DFT results

| compound | space group | method | mean distance from the Sc site to its 5 nearest neighbours [Å] |
|---|---|---|---|
| monoclinic Sc$_4$SeTe$_5$ | Cm, no. 8 | rev-vdW-DF2 | 2.882 |
| Zn2ScAl3O8 | Cm | GGA-PBEsol | 1.986 |